Computed values

In2AlP2As (P3m1) / LAK (remark: doubtful: it includes the strain energy of another functional's geometry) / ΔHf: -0.49 eV per atom
Ag2 Cu4 Mo1 Ti1 (P-4m2) / SevenNet-0 (machine-learned potential) / lowest optical phonon frequency at Γ (imaginary shown as negative): 74.75 cm^-1
Hf3VN (Pm-3m) / HSE06 / computed band gap: 0.00 eV
Co2 Ti5 (C2/c), external pressure of 10 GPa / r2SCAN (remark: doubtful: the cell's symmetry or starting geometry may have kept it from a lower structure) / maximum first-shell Ti–neighbour separation r_max: 2.986 Å / relative volume change: -7.133 %
Bi3 Sb1 Se1 Te5 (R3m), (0001) plane strained biaxially by +3% / HSE06+D3 / lattice constant a: 4.434 Å / cell length c: 59.50 Å / density: 7.208 g/cm³ / mean nearest-neighbor separation: 3.051 Å / minimum distance from Te to its nearest neighbors: 3.023 Å / maximum first-shell Te–neighbour separation r_max: 3.271 Å
Mo1 Zr7 (I4/mmm) / PET-OMat-S (machine-learned potential) / ΔHf: 0.08 eV per atom
cobalt digermanide (C2/m), (001) plane strained biaxially by +1% / PBEsol / volume: 14.2 Å³/atom
C6H16Al2Cl4N2 (P-1), external pressure of 1.5 GPa / r2SCAN+D3(BJ) / maximum first-shell Cl–neighbour separation r_max: 2.109 Å / relative volume change: -9.053 %